compound	space group	theory	computed smallest direct gap [eV]
gold(I) iodide	P-3m1, No. 164	HSE06+D3	1.382